Simulation summary

## dried amorphous SiO2, with strained, exposed Si and 1.4 free OH per nm², Br atom (bonded to Si of the surface; accepting an H bond from O) of reacted HfBr4 (split into Br3Hf (on O and Si) and Br (on Si)), coverage 0.69 per nm²
r²SCAN on r²SCAN+rVV10 geometries results
remark: one small patch, and a learned potential made the glass; the surface is metastable, as it has a lower form; other products may be lower
ground-state Bader charge of Br: -0.69 e
final-state Bader charge of Br, including the core-hole charge: 0.09 e
Bader electrons gained by the adsorbate upon core-hole creation (overestimates the charge transfer): 0.16